First-principles data

MgBeSi2P4 (I-4) | DFT-r2SCAN | blueshift of the highest-frequency Raman-active mode under 1% linear compression 21.4 cm⁻¹
LaNiSi2 (Cmcm) | DFT-PBEsol | blueshift of the highest-frequency Raman-active mode under 1% linear compression 20.5 cm⁻¹